Relaxed structures from a DFT study of the reaction Si-H* + SiH3(NMe2) → Si-SiH3* + HNMe2 (ligand exchange on a hydrogen-ended surface) on Si(100)-(2×1), with one H on each dimer atom

They can include metastable forms, forms that only their symmetry keeps from distorting, and reference structures, such as a clean host or a free molecule. Many lattices were held, and may come from another functional. Learned potentials proposed many of the starting structures, and made any amorphous part.

A slab (2 C, 33 H, 1 N and 57 Si atoms), relaxed in r2SCAN+rVV10 with the first 32 atoms held:
93
Lattice="10.8715 0 0 0 10.8715 0 0 0 27.5" pbc="T T F"
H 0.806 0.806 6.006
H 6.239 0.804 6
H 1.912 1.912 6.006
H 7.35 1.914 6
H 3.524 3.524 6.006
H 8.957 3.522 6
H 4.63 4.63 6.006
H 10.068 4.632 6
H 0.804 6.239 6
H 6.242 6.242 6.006
H 7.348 7.348 6.006
H 1.914 7.35 6
H 3.522 8.957 6
H 8.959 8.959 6.006
H 4.632 10.068 6
H 10.066 10.066 6.006
Si 0 0 6.928
Si 5.436 0 6.928
Si 2.718 2.718 6.928
Si 8.154 2.718 6.928
Si 0 5.436 6.928
Si 5.436 5.436 6.928
Si 2.718 8.154 6.928
Si 8.154 8.154 6.928
Si 4.077 1.359 8.287
Si 9.513 1.359 8.287
Si 1.359 4.077 8.287
Si 6.795 4.077 8.287
Si 4.077 6.795 8.287
Si 9.513 6.795 8.287
Si 1.359 9.513 8.287
Si 6.795 9.513 8.287
Si 8.131 0.024 9.644
Si 5.46 2.695 9.643
Si 10.848 2.74 9.642
Si 8.177 5.41 9.64
Si 2.695 5.459 9.643
Si 0.024 8.131 9.642
Si 5.414 8.177 9.642
Si 2.744 10.849 9.64
Si 1.361 1.357 10.91
Si 4.077 4.077 10.916
Si 6.796 6.792 10.911
Si 9.513 9.512 10.915
Si 6.795 1.359 11.085
Si 9.509 4.073 11.08
Si 1.359 6.795 11.082
Si 4.08 9.515 11.079
Si 0.003 0.002 12.225
Si 2.716 2.716 12.226
Si 5.438 5.437 12.23
Si 8.152 8.151 12.225
Si 5.436 0.001 12.485
Si 8.152 2.717 12.488
Si 10.866 5.433 12.475
Si 2.721 8.159 12.476
Si 9.592 1.279 13.721
Si 3.996 1.436 13.723
Si 1.428 3.999 13.712
Si 6.715 4.153 13.729
Si 4.155 6.726 13.717
Si 9.434 6.868 13.716
Si 6.874 9.434 13.72
Si 1.285 9.59 13.715
Si 2.208 0.506 14.94
Si 0.508 2.21 14.938
Si 4.907 3.241 14.933
Si 3.21 4.942 14.923
Si 7.647 5.944 14.941
Si 5.945 7.648 14.942
Si 10.372 8.654 14.927
Si 8.674 10.351 14.928
H 2.583 0.13 16.337
H 0.14 2.588 16.335
H 5.245 2.89 16.34
H 2.83 5.317 16.318
H 8.026 5.57 16.337
H 5.572 8.026 16.339
H 10.748 8.279 16.322
H 8.321 10.71 16.331
H 7.82 2.333 16.563
H 6.109 0.502 16.92
C 7.902 2.38 17.665
H 8.914 2.713 17.907
C 6.291 0.6 18.004
H 7.199 3.151 18.011
N 7.623 1.095 18.265
H 10.132 0.375 18.41
H 5.521 1.274 18.406
H 6.152 10.486 18.455
Si 8.829 0.225 19.115
H 8.416 9.672 19.156
H 9.047 0.686 20.515

A slab (2 C, 33 H, 1 N and 57 Si atoms), relaxed in r2SCAN+rVV10 with the first 32 atoms held:
93
Lattice="10.8715 0 0 0 10.8715 0 0 0 27.5" pbc="T T F"
H 0.806 0.806 6.006
H 6.239 0.804 6
H 1.912 1.912 6.006
H 7.35 1.914 6
H 3.524 3.524 6.006
H 8.957 3.522 6
H 4.63 4.63 6.006
H 10.068 4.632 6
H 0.804 6.239 6
H 6.242 6.242 6.006
H 7.348 7.348 6.006
H 1.914 7.35 6
H 3.522 8.957 6
H 8.959 8.959 6.006
H 4.632 10.068 6
H 10.066 10.066 6.006
Si 0 0 6.928
Si 5.436 0 6.928
Si 2.718 2.718 6.928
Si 8.154 2.718 6.928
Si 0 5.436 6.928
Si 5.436 5.436 6.928
Si 2.718 8.154 6.928
Si 8.154 8.154 6.928
Si 4.077 1.359 8.287
Si 9.513 1.359 8.287
Si 1.359 4.077 8.287
Si 6.795 4.077 8.287
Si 4.077 6.795 8.287
Si 9.513 6.795 8.287
Si 1.359 9.513 8.287
Si 6.795 9.513 8.287
Si 8.133 0.023 9.644
Si 5.465 2.691 9.641
Si 10.847 2.741 9.642
Si 8.177 5.408 9.639
Si 2.694 5.46 9.64
Si 0.02 8.136 9.643
Si 5.414 8.177 9.641
Si 2.739 10.85 9.643
Si 1.348 1.354 10.917
Si 4.081 4.074 10.904
Si 6.799 6.792 10.908
Si 9.511 9.515 10.924
Si 6.803 1.36 11.087
Si 9.508 4.072 11.083
Si 1.356 6.797 11.076
Si 4.082 9.519 11.077
Si 2.72 2.716 12.211
Si 5.436 5.435 12.218
Si 8.152 8.146 12.227
Si 10.856 0.009 12.251
Si 8.158 2.714 12.5
Si 10.862 5.439 12.474
Si 2.716 8.163 12.465
Si 5.452 10.866 12.484
Si 4.005 1.434 13.703
Si 1.435 4.003 13.69
Si 6.721 4.164 13.722
Si 4.156 6.733 13.693
Si 9.436 6.874 13.724
Si 6.894 9.433 13.727
Si 1.282 9.587 13.715
Si 9.578 1.28 13.776
Si 2.227 0.5 14.925
Si 0.545 2.215 14.928
Si 4.89 3.261 14.898
Si 3.201 4.96 14.902
Si 7.639 5.957 14.942
Si 5.933 7.648 14.932
Si 10.367 8.667 14.934
Si 8.652 10.358 15.019
H 2.613 0.136 16.322
H 0.253 2.619 16.334
H 5.197 2.926 16.323
H 2.835 5.316 16.305
H 8.011 5.58 16.337
H 5.512 7.989 16.32
H 10.772 8.276 16.316
H 8.854 2.513 16.443
H 6.675 1.772 16.641
H 8.149 8.667 17.189
Si 7.866 10.167 17.233
N 7.275 1.57 17.438
C 8.398 2.5 17.433
H 6.395 10.11 17.436
H 8.096 3.522 17.694
H 9.149 2.16 18.152
H 8.729 10.581 18.372
H 5.599 1.044 18.588
C 6.476 1.689 18.657
H 6.149 2.721 18.834
H 7.081 1.363 19.508

A slab (2 C, 33 H, 1 N and 57 Si atoms), relaxed in r2SCAN+rVV10 with the first 32 atoms held:
93
Lattice="10.8715 0 0 0 10.8715 0 0 0 27.5" pbc="T T F"
H 0.806 0.806 6.006
H 6.239 0.804 6
H 1.912 1.912 6.006
H 7.35 1.914 6
H 3.524 3.524 6.006
H 8.957 3.522 6
H 4.63 4.63 6.006
H 10.068 4.632 6
H 0.804 6.239 6
H 6.242 6.242 6.006
H 7.348 7.348 6.006
H 1.914 7.35 6
H 3.522 8.957 6
H 8.959 8.959 6.006
H 4.632 10.068 6
H 10.066 10.066 6.006
Si 0 0 6.928
Si 5.436 0 6.928
Si 2.718 2.718 6.928
Si 8.154 2.718 6.928
Si 0 5.436 6.928
Si 5.436 5.436 6.928
Si 2.718 8.154 6.928
Si 8.154 8.154 6.928
Si 4.077 1.359 8.287
Si 9.513 1.359 8.287
Si 1.359 4.077 8.287
Si 6.795 4.077 8.287
Si 4.077 6.795 8.287
Si 9.513 6.795 8.287
Si 1.359 9.513 8.287
Si 6.795 9.513 8.287
Si 8.133 0.023 9.644
Si 5.465 2.69 9.641
Si 10.847 2.741 9.642
Si 8.178 5.408 9.64
Si 2.695 5.459 9.64
Si 0.021 8.135 9.643
Si 5.414 8.177 9.641
Si 2.739 10.85 9.644
Si 1.348 1.354 10.918
Si 4.081 4.073 10.905
Si 6.797 6.791 10.908
Si 9.51 9.514 10.923
Si 6.802 1.358 11.087
Si 9.509 4.072 11.084
Si 1.356 6.796 11.076
Si 4.082 9.517 11.079
Si 10.856 0.007 12.25
Si 2.721 2.715 12.213
Si 5.437 5.433 12.219
Si 8.152 8.144 12.226
Si 8.158 2.712 12.5
Si 10.863 5.438 12.475
Si 2.716 8.161 12.466
Si 5.452 10.865 12.486
Si 4.005 1.432 13.707
Si 1.435 4.002 13.692
Si 6.722 4.162 13.722
Si 4.157 6.73 13.694
Si 9.436 6.873 13.724
Si 6.894 9.431 13.726
Si 1.281 9.584 13.714
Si 9.576 1.276 13.773
Si 2.224 0.498 14.925
Si 0.54 2.213 14.927
Si 4.895 3.258 14.902
Si 3.204 4.957 14.906
Si 7.64 5.955 14.942
Si 5.933 7.646 14.933
Si 10.366 8.666 14.935
Si 8.651 10.356 15.02
H 2.607 0.131 16.322
H 0.24 2.615 16.332
H 5.213 2.922 16.326
H 2.836 5.318 16.307
H 8.012 5.577 16.336
H 5.509 7.99 16.318
H 10.771 8.276 16.317
H 8.796 2.433 16.392
H 6.619 1.679 16.7
H 8.161 8.644 17.154
Si 7.867 10.143 17.236
C 8.365 2.45 17.394
N 7.263 1.497 17.467
H 6.398 10.053 17.451
H 8.047 3.475 17.623
H 9.14 2.153 18.106
H 8.742 10.525 18.379
H 5.681 0.931 18.726
C 6.527 1.62 18.726
H 6.16 2.641 18.888
H 7.194 1.352 19.549

A slab (2 C, 33 H, 1 N and 57 Si atoms), relaxed in r2SCAN+rVV10 with the first 32 atoms held:
93
Lattice="10.8715 0 0 0 10.8715 0 0 0 27.5" pbc="T T F"
H 0.806 0.806 6.006
H 6.239 0.804 6
H 1.912 1.912 6.006
H 7.35 1.914 6
H 3.524 3.524 6.006
H 8.957 3.522 6
H 4.63 4.63 6.006
H 10.068 4.632 6
H 0.804 6.239 6
H 6.242 6.242 6.006
H 7.348 7.348 6.006
H 1.914 7.35 6
H 3.522 8.957 6
H 8.959 8.959 6.006
H 4.632 10.068 6
H 10.066 10.066 6.006
Si 0 0 6.928
Si 5.436 0 6.928
Si 2.718 2.718 6.928
Si 8.154 2.718 6.928
Si 0 5.436 6.928
Si 5.436 5.436 6.928
Si 2.718 8.154 6.928
Si 8.154 8.154 6.928
Si 4.077 1.359 8.287
Si 9.513 1.359 8.287
Si 1.359 4.077 8.287
Si 6.795 4.077 8.287
Si 4.077 6.795 8.287
Si 9.513 6.795 8.287
Si 1.359 9.513 8.287
Si 6.795 9.513 8.287
Si 8.13 0.026 9.642
Si 5.46 2.694 9.642
Si 10.848 2.742 9.642
Si 8.179 5.409 9.641
Si 2.695 5.459 9.642
Si 0.022 8.132 9.642
Si 5.413 8.177 9.641
Si 2.74 10.849 9.643
Si 1.355 1.359 10.916
Si 4.077 4.076 10.914
Si 6.795 6.79 10.909
Si 9.512 9.516 10.913
Si 6.798 1.364 11.085
Si 9.511 4.073 11.085
Si 1.357 6.794 11.078
Si 4.08 9.514 11.08
Si 10.865 0.005 12.233
Si 2.717 2.717 12.227
Si 5.437 5.434 12.228
Si 8.151 8.152 12.217
Si 5.44 0.003 12.481
Si 8.155 2.718 12.496
Si 10.87 5.433 12.48
Si 2.716 8.155 12.472
Si 9.588 1.281 13.741
Si 4.003 1.437 13.718
Si 1.434 3.998 13.721
Si 6.718 4.158 13.731
Si 4.15 6.721 13.708
Si 9.436 6.877 13.71
Si 6.883 9.439 13.709
Si 1.284 9.589 13.711
Si 2.217 0.5 14.933
Si 0.519 2.203 14.943
Si 4.921 3.231 14.937
Si 3.223 4.936 14.932
Si 7.636 5.97 14.926
Si 5.93 7.662 14.924
Si 10.366 8.665 14.924
Si 8.658 10.364 14.963
H 2.592 0.119 16.327
H 0.17 2.565 16.346
H 5.282 2.856 16.336
H 2.849 5.318 16.326
H 8.011 5.637 16.332
H 5.545 8.026 16.319
H 10.746 8.278 16.316
H 7.359 3.771 17.218
Si 8.001 10.618 17.19
H 6.686 0.42 17.29
H 9.664 4.12 17.387
H 7.842 9.224 17.692
N 7.864 3.142 17.834
H 9.025 0.424 18.02
C 9.102 3.776 18.257
H 6.06 2.421 18.625
H 9.719 3.046 18.79
H 8.945 4.637 18.931
C 7.023 2.805 18.971
H 7.507 2.017 19.557
H 6.839 3.658 19.647

A slab (2 C, 33 H, 1 N and 57 Si atoms), relaxed in r2SCAN+rVV10 with the first 32 atoms held:
93
Lattice="10.8715 0 0 0 10.8715 0 0 0 27.5" pbc="T T F"
H 0.806 0.806 6.005
H 6.239 0.804 6
H 1.912 1.912 6.005
H 7.35 1.914 6
H 3.524 3.524 6.005
H 8.957 3.522 6
H 4.63 4.63 6.005
H 10.068 4.632 6
H 0.804 6.239 6
H 6.242 6.242 6.005
H 7.348 7.348 6.005
H 1.914 7.35 6
H 3.522 8.957 6
H 8.959 8.959 6.005
H 4.632 10.068 6
H 10.066 10.066 6.005
Si 0 0 6.928
Si 5.436 0 6.928
Si 2.718 2.718 6.928
Si 8.154 2.718 6.928
Si 0 5.436 6.928
Si 5.436 5.436 6.928
Si 2.718 8.154 6.928
Si 8.154 8.154 6.928
Si 4.077 1.359 8.287
Si 9.513 1.359 8.287
Si 1.359 4.077 8.287
Si 6.795 4.077 8.287
Si 4.077 6.795 8.287
Si 9.513 6.795 8.287
Si 1.359 9.513 8.287
Si 6.795 9.513 8.287
Si 8.129 0.023 9.641
Si 5.459 2.694 9.642
Si 10.85 2.741 9.642
Si 8.178 5.412 9.641
Si 2.695 5.458 9.641
Si 0.023 8.13 9.641
Si 5.412 8.179 9.641
Si 2.742 10.848 9.642
Si 1.362 1.36 10.915
Si 4.075 4.075 10.914
Si 6.796 6.797 10.91
Si 9.511 9.512 10.912
Si 6.792 1.356 11.081
Si 9.513 4.076 11.08
Si 1.36 6.795 11.08
Si 4.077 9.514 11.083
Si 0 0 12.224
Si 2.721 2.715 12.234
Si 5.436 5.438 12.221
Si 8.152 8.155 12.228
Si 5.433 -0.001 12.489
Si 8.152 2.715 12.475
Si 0.002 5.436 12.48
Si 2.719 8.155 12.482
Si 9.587 1.28 13.713
Si 4.002 1.435 13.735
Si 1.436 4.001 13.72
Si 6.718 4.153 13.707
Si 4.155 6.716 13.717
Si 9.438 6.871 13.716
Si 6.869 9.433 13.725
Si 1.279 9.591 13.718
Si 2.2 0.51 14.937
Si 0.499 2.212 14.934
Si 4.933 3.234 14.936
Si 3.226 4.931 14.937
Si 7.652 5.933 14.928
Si 5.952 7.632 14.933
Si 10.362 8.663 14.937
Si 8.659 10.365 14.932
H 5.315 10.814 16.155
H 2.541 0.124 16.338
H 0.117 2.584 16.329
H 5.33 2.886 16.331
H 2.854 5.31 16.332
H 8.024 5.553 16.324
H 5.58 7.98 16.335
H 10.738 8.288 16.332
H 8.276 10.75 16.32
Si 5.103 10.755 17.641
H 4.272 9.556 17.912
H 4.394 1.132 18.015
H 8.26 0.976 18.341
H 8.102 9.262 18.269
N 6.522 10.649 18.589
H 6.762 1.861 18.687
H 6.526 8.554 18.676
C 7.318 0.946 18.909
C 7.192 9.397 18.875
H 7.49 9.355 19.931
H 7.575 0.956 19.977

A slab (2 C, 33 H, 1 N and 57 Si atoms), relaxed in r2SCAN+rVV10 with the first 32 atoms held:
93
Lattice="10.8715 0 0 0 10.8715 0 0 0 27.5" pbc="T T F"
H 0.806 0.806 6.005
H 6.239 0.804 6
H 1.912 1.912 6.005
H 7.35 1.914 6
H 3.524 3.524 6.005
H 8.957 3.522 6
H 4.63 4.63 6.005
H 10.068 4.632 6
H 0.804 6.239 6
H 6.242 6.242 6.005
H 7.348 7.348 6.005
H 1.914 7.35 6
H 3.522 8.957 6
H 8.959 8.959 6.005
H 4.632 10.068 6
H 10.066 10.066 6.005
Si 0 0 6.928
Si 5.436 0 6.928
Si 2.718 2.718 6.928
Si 8.154 2.718 6.928
Si 0 5.436 6.928
Si 5.436 5.436 6.928
Si 2.718 8.154 6.928
Si 8.154 8.154 6.928
Si 4.077 1.359 8.287
Si 9.513 1.359 8.287
Si 1.359 4.077 8.287
Si 6.795 4.077 8.287
Si 4.077 6.795 8.287
Si 9.513 6.795 8.287
Si 1.359 9.513 8.287
Si 6.795 9.513 8.287
Si 8.131 0.024 9.642
Si 5.46 2.695 9.642
Si 10.847 2.742 9.641
Si 8.177 5.411 9.64
Si 2.695 5.459 9.642
Si 0.023 8.131 9.642
Si 5.412 8.177 9.641
Si 2.741 10.848 9.64
Si 1.358 1.359 10.911
Si 4.078 4.077 10.914
Si 6.795 6.793 10.911
Si 9.513 9.513 10.915
Si 6.796 1.36 11.083
Si 9.51 4.075 11.081
Si 1.359 6.795 11.081
Si 4.077 9.514 11.079
Si 0.001 0.002 12.229
Si 2.717 2.716 12.223
Si 5.438 5.436 12.23
Si 8.151 8.152 12.225
Si 5.436 0 12.48
Si 8.154 2.718 12.488
Si 10.868 5.435 12.478
Si 2.719 8.156 12.479
Si 9.593 1.283 13.727
Si 3.998 1.434 13.716
Si 1.434 3.999 13.712
Si 6.717 4.155 13.729
Si 4.156 6.723 13.717
Si 9.434 6.871 13.717
Si 6.87 9.434 13.716
Si 1.284 9.59 13.719
Si 2.216 0.504 14.94
Si 0.517 2.21 14.939
Si 4.911 3.233 14.926
Si 3.217 4.937 14.927
Si 7.645 5.949 14.941
Si 5.941 7.651 14.941
Si 10.367 8.659 14.933
Si 8.663 10.356 14.927
H 2.599 0.128 16.334
H 0.158 2.595 16.336
H 5.247 2.865 16.329
H 2.843 5.307 16.324
H 8.028 5.581 16.336
H 5.564 8.029 16.335
H 10.74 8.284 16.329
H 8.275 10.718 16.318
H 8.408 2.635 16.623
H 5.838 0.265 17
C 8.022 2.795 17.646
H 7.09 3.362 17.566
H 9.699 0.691 17.913
H 8.75 3.422 18.177
Si 6.277 0.784 18.334
N 7.808 1.555 18.362
C 9.037 0.903 18.767
H 5.236 1.758 18.755
H 6.347 10.509 19.271
H 8.822 10.829 19.268
H 9.596 1.542 19.465

A slab (2 C, 33 H, 1 N and 57 Si atoms), relaxed in r2SCAN+rVV10 with the first 32 atoms held:
93
Lattice="10.8715 0 0 0 10.8715 0 0 0 27.5" pbc="T T F"
H 0.806 0.806 6.006
H 6.239 0.804 6
H 1.912 1.912 6.006
H 7.35 1.914 6
H 3.524 3.524 6.006
H 8.957 3.522 6
H 4.63 4.63 6.006
H 10.068 4.632 6
H 0.804 6.239 6
H 6.242 6.242 6.006
H 7.348 7.348 6.006
H 1.914 7.35 6
H 3.522 8.957 6
H 8.959 8.959 6.006
H 4.632 10.068 6
H 10.066 10.066 6.006
Si 0 0 6.928
Si 5.436 0 6.928
Si 2.718 2.718 6.928
Si 8.154 2.718 6.928
Si 0 5.436 6.928
Si 5.436 5.436 6.928
Si 2.718 8.154 6.928
Si 8.154 8.154 6.928
Si 4.077 1.359 8.287
Si 9.513 1.359 8.287
Si 1.359 4.077 8.287
Si 6.795 4.077 8.287
Si 4.077 6.795 8.287
Si 9.513 6.795 8.287
Si 1.359 9.513 8.287
Si 6.795 9.513 8.287
Si 8.13 0.023 9.642
Si 5.459 2.694 9.642
Si 10.85 2.741 9.642
Si 8.178 5.413 9.641
Si 2.695 5.458 9.642
Si 0.023 8.13 9.642
Si 5.412 8.179 9.642
Si 2.742 10.849 9.642
Si 1.362 1.36 10.916
Si 4.075 4.074 10.914
Si 6.796 6.796 10.912
Si 9.511 9.511 10.913
Si 6.792 1.356 11.082
Si 9.513 4.077 11.08
Si 1.361 6.795 11.081
Si 4.077 9.514 11.083
Si 2.722 2.714 12.234
Si 5.436 5.437 12.222
Si 8.152 8.154 12.23
Si 0 10.87 12.225
Si 5.434 -0.001 12.489
Si 8.153 2.716 12.476
Si 0.002 5.436 12.48
Si 2.719 8.155 12.482
Si 9.588 1.281 13.713
Si 4.002 1.434 13.736
Si 1.436 4.001 13.72
Si 6.718 4.153 13.709
Si 4.155 6.716 13.716
Si 9.439 6.871 13.718
Si 6.869 9.433 13.726
Si 1.28 9.59 13.719
Si 2.2 0.51 14.938
Si 0.5 2.213 14.934
Si 4.933 3.233 14.937
Si 3.227 4.931 14.937
Si 7.652 5.934 14.929
Si 5.952 7.633 14.932
Si 10.363 8.663 14.938
Si 8.66 10.366 14.931
H 5.305 10.817 16.165
H 2.54 0.126 16.34
H 0.118 2.586 16.329
H 5.329 2.884 16.333
H 2.853 5.311 16.332
H 8.024 5.554 16.325
H 5.578 7.979 16.334
H 10.739 8.289 16.334
H 8.278 10.752 16.319
Si 5.097 10.739 17.649
H 4.261 9.541 17.907
H 4.396 1.115 18.044
H 8.095 9.241 18.213
H 8.235 0.97 18.333
H 6.528 8.518 18.626
N 6.517 10.615 18.595
H 6.742 1.823 18.771
C 7.194 9.358 18.837
C 7.314 0.906 18.933
H 7.507 9.289 19.887
H 7.61 0.872 19.99

A slab (26 H and 57 Si atoms), relaxed in r2SCAN+rVV10 with the first 32 atoms held:
83
Lattice="10.8715 0 0 0 10.8715 0 0 0 27.5" pbc="T T F"
H 0.806 0.806 6.005
H 6.239 0.804 6
H 1.912 1.912 6.005
H 7.35 1.914 6
H 3.524 3.524 6.005
H 8.957 3.522 6
H 4.63 4.63 6.005
H 10.068 4.632 6
H 0.804 6.239 6
H 6.242 6.242 6.005
H 7.348 7.348 6.005
H 1.914 7.35 6
H 3.522 8.957 6
H 8.959 8.959 6.005
H 4.632 10.068 6
H 10.066 10.066 6.005
Si 0 0 6.928
Si 5.436 0 6.928
Si 2.718 2.718 6.928
Si 8.154 2.718 6.928
Si 0 5.436 6.928
Si 5.436 5.436 6.928
Si 2.718 8.154 6.928
Si 8.154 8.154 6.928
Si 4.077 1.359 8.287
Si 9.513 1.359 8.287
Si 1.359 4.077 8.287
Si 6.795 4.077 8.287
Si 4.077 6.795 8.287
Si 9.513 6.795 8.287
Si 1.359 9.513 8.287
Si 6.795 9.513 8.287
Si 8.13 0.024 9.642
Si 5.459 2.695 9.641
Si 10.848 2.742 9.642
Si 8.177 5.411 9.64
Si 2.694 5.459 9.642
Si 0.023 8.13 9.641
Si 5.412 8.177 9.642
Si 2.743 10.848 9.641
Si 1.361 1.359 10.911
Si 4.076 4.077 10.913
Si 6.795 6.792 10.91
Si 9.512 9.512 10.913
Si 6.794 1.36 11.082
Si 9.511 4.075 11.081
Si 1.358 6.796 11.081
Si 4.078 9.514 11.082
Si 0.001 0.001 12.223
Si 2.718 2.718 12.227
Si 5.436 5.435 12.226
Si 8.152 8.151 12.223
Si 5.436 0.002 12.483
Si 8.151 2.718 12.484
Si 10.869 5.436 12.48
Si 2.717 8.156 12.48
Si 9.59 1.278 13.714
Si 3.998 1.438 13.723
Si 1.433 4.001 13.716
Si 6.714 4.155 13.723
Si 4.154 6.72 13.715
Si 9.431 6.87 13.718
Si 6.875 9.434 13.715
Si 1.281 9.593 13.717
Si 2.207 0.509 14.939
Si 0.504 2.212 14.936
Si 4.92 3.233 14.939
Si 3.219 4.935 14.933
Si 7.643 5.945 14.94
Si 5.94 7.648 14.936
Si 10.363 8.662 14.93
Si 8.66 10.364 14.943
H 2.582 0.13 16.334
H 0.127 2.595 16.329
H 5.285 2.868 16.339
H 2.842 5.313 16.327
H 8.021 5.567 16.334
H 5.557 8.025 16.328
H 10.74 8.286 16.325
Si 8.073 0.083 17.122
H 7.013 1.124 17.091
H 9.252 0.622 17.846
H 7.56 9.774 17.862

A slab (26 H and 57 Si atoms), relaxed in r2SCAN+rVV10 with the first 32 atoms held:
83
Lattice="10.8715 0 0 0 10.8715 0 0 0 27.5" pbc="T T F"
H 0.806 0.806 6.005
H 6.239 0.804 6
H 1.912 1.912 6.005
H 7.35 1.914 6
H 3.524 3.524 6.005
H 8.957 3.522 6
H 4.63 4.63 6.005
H 10.068 4.632 6
H 0.804 6.239 6
H 6.242 6.242 6.005
H 7.348 7.348 6.005
H 1.914 7.35 6
H 3.522 8.957 6
H 8.959 8.959 6.005
H 4.632 10.068 6
H 10.066 10.066 6.005
Si 0 0 6.928
Si 5.436 0 6.928
Si 2.718 2.718 6.928
Si 8.154 2.718 6.928
Si 0 5.436 6.928
Si 5.436 5.436 6.928
Si 2.718 8.154 6.928
Si 8.154 8.154 6.928
Si 4.077 1.359 8.287
Si 9.513 1.359 8.287
Si 1.359 4.077 8.287
Si 6.795 4.077 8.287
Si 4.077 6.795 8.287
Si 9.513 6.795 8.287
Si 1.359 9.513 8.287
Si 6.795 9.513 8.287
Si 8.13 0.024 9.642
Si 5.459 2.695 9.642
Si 10.848 2.741 9.642
Si 8.177 5.411 9.64
Si 2.695 5.459 9.642
Si 0.023 8.131 9.641
Si 5.412 8.177 9.642
Si 2.743 10.848 9.641
Si 1.361 1.359 10.911
Si 4.077 4.077 10.914
Si 6.794 6.792 10.911
Si 9.512 9.513 10.913
Si 6.794 1.36 11.082
Si 9.511 4.075 11.081
Si 1.358 6.796 11.081
Si 4.077 9.514 11.082
Si 0.002 0.001 12.224
Si 2.718 2.718 12.227
Si 5.437 5.435 12.228
Si 8.152 8.151 12.223
Si 5.436 0.002 12.484
Si 8.151 2.718 12.484
Si 10.869 5.437 12.479
Si 2.717 8.156 12.48
Si 9.59 1.279 13.714
Si 3.998 1.438 13.723
Si 1.433 4.001 13.716
Si 6.715 4.154 13.726
Si 4.153 6.719 13.717
Si 9.431 6.871 13.717
Si 6.873 9.433 13.714
Si 1.282 9.594 13.718
Si 2.207 0.51 14.939
Si 0.504 2.212 14.935
Si 4.92 3.233 14.941
Si 3.219 4.934 14.934
Si 7.644 5.945 14.94
Si 5.94 7.648 14.937
Si 10.362 8.662 14.929
Si 8.66 10.365 14.943
H 2.582 0.132 16.333
H 0.127 2.593 16.328
H 5.285 2.866 16.339
H 2.841 5.311 16.327
H 8.026 5.573 16.335
H 5.56 8.028 16.33
H 10.738 8.281 16.323
Si 8.083 0.095 17.122
H 6.982 1.094 17.093
H 9.25 0.694 17.82
H 7.632 9.773 17.882

A slab (26 H and 57 Si atoms), relaxed in r2SCAN+rVV10 with the first 32 atoms held:
83
Lattice="10.8715 0 0 0 10.8715 0 0 0 27.5" pbc="T T F"
H 0.806 0.806 6.006
H 6.239 0.804 6
H 1.912 1.912 6.006
H 7.35 1.914 6
H 3.524 3.524 6.006
H 8.957 3.522 6
H 4.63 4.63 6.006
H 10.068 4.632 6
H 0.804 6.239 6
H 6.242 6.242 6.006
H 7.348 7.348 6.006
H 1.914 7.35 6
H 3.522 8.957 6
H 8.959 8.959 6.006
H 4.632 10.068 6
H 10.066 10.066 6.006
Si 0 0 6.928
Si 5.436 0 6.928
Si 2.718 2.718 6.928
Si 8.154 2.718 6.928
Si 0 5.436 6.928
Si 5.436 5.436 6.928
Si 2.718 8.154 6.928
Si 8.154 8.154 6.928
Si 4.077 1.359 8.287
Si 9.513 1.359 8.287
Si 1.359 4.077 8.287
Si 6.795 4.077 8.287
Si 4.077 6.795 8.287
Si 9.513 6.795 8.287
Si 1.359 9.513 8.287
Si 6.795 9.513 8.287
Si 8.13 0.024 9.642
Si 5.459 2.694 9.642
Si 10.849 2.741 9.642
Si 8.178 5.411 9.641
Si 2.695 5.459 9.642
Si 0.023 8.13 9.642
Si 5.413 8.178 9.641
Si 2.743 10.848 9.641
Si 1.362 1.359 10.912
Si 4.077 4.076 10.914
Si 6.795 6.792 10.91
Si 9.512 9.512 10.914
Si 6.795 1.359 11.082
Si 9.512 4.075 11.081
Si 1.359 6.795 11.082
Si 4.078 9.513 11.082
Si 0.002 0 12.224
Si 2.719 2.717 12.229
Si 5.437 5.435 12.226
Si 8.152 8.15 12.225
Si 5.437 0.001 12.484
Si 8.153 2.717 12.484
Si -0.001 5.434 12.48
Si 2.718 8.155 12.48
Si 9.593 1.279 13.716
Si 4.001 1.437 13.724
Si 1.435 4 13.718
Si 6.716 4.154 13.721
Si 4.156 6.719 13.716
Si 9.433 6.869 13.719
Si 6.875 9.433 13.717
Si 1.283 9.592 13.718
Si 2.21 0.507 14.94
Si 0.507 2.211 14.938
Si 4.924 3.232 14.939
Si 3.223 4.934 14.933
Si 7.645 5.942 14.94
Si 5.942 7.647 14.939
Si 10.363 8.662 14.929
Si 8.66 10.366 14.945
H 2.586 0.124 16.333
H 0.127 2.593 16.33
H 5.292 2.868 16.338
H 2.847 5.312 16.327
H 8.023 5.554 16.332
H 5.556 8.025 16.331
H 10.742 8.287 16.324
Si 8.068 0.043 17.134
H 7.035 1.112 17.135
H 7.515 9.717 17.82
H 9.255 0.521 17.888
